Simulation summary

Q: What does r2SCAN with the gap of HSE06, with independent particles give for AgCuZnSiTe4 (space group Pc) (gap: HSE06, wavelength: 1550, height: 310)?
A: The highest principal refractive index at 1550 nm is 3.01.

Task: estimate the r2SCAN+rVV10 with the gap of HSE06, with independent particles result for AgAsS2 (space group Cc).
Answer: highest principal refractive index at 1550 nm 3.55

Task: estimate the r2SCAN with the gap of HSE06, with independent particles result for GaAs.
Answer: highest principal refractive index at 1550 nm 3.27

Task: estimate the r2SCAN with the gap of HSE06, with independent particles result for MgB7 (space group No. 74).
Answer: highest principal refractive index at 1550 nm 2.98

Q: What does r2SCAN+rVV10 with the gap of HSE06, with independent particles give for ordered In2Te3.5Se1.5 (space group No. 6)?
A: The highest principal refractive index at 1550 nm is 3.95.

Task: estimate the r2SCAN+rVV10 with the gap of HSE06, with independent particles result for CuAsSe2 (space group No. 62).
Answer: highest principal refractive index at 1550 nm 4.85

Task: estimate the r2SCAN+rVV10 with the gap of HSE06, with independent particles result for AgAsSe2 (space group No. 148).
Answer: highest principal refractive index at 1550 nm 3.36

Q: What does r2SCAN with the gap of HSE06, with independent particles give for AgGa2P5 (space group No. 121)?
A: The highest principal refractive index at 1550 nm is 3.47.

Q: What does r2SCAN+rVV10 with the gap of HSE06, with independent particles give for half-Heusler TaIrSn?
A: The highest principal refractive index at 1550 nm is 3.98.

Task: estimate the r2SCAN with the gap of HSE06, with independent particles result for OsB4 (space group No. 137).
Answer: highest principal refractive index at 1550 nm 3.48

Task: estimate the r2SCAN with the gap of HSE06, with independent particles result for AlSb.
Answer: highest principal refractive index at 1550 nm 3.17

Task: estimate the r2SCAN with the gap of HSE06, with independent particles result for TaNS (space group P213).
Answer: highest principal refractive index at 1550 nm 3.20

Q: What does r2SCAN with the gap of HSE06, with independent particles give for AgScGeSe3 (space group No. 160)?
A: The highest principal refractive index at 1550 nm is 3.07.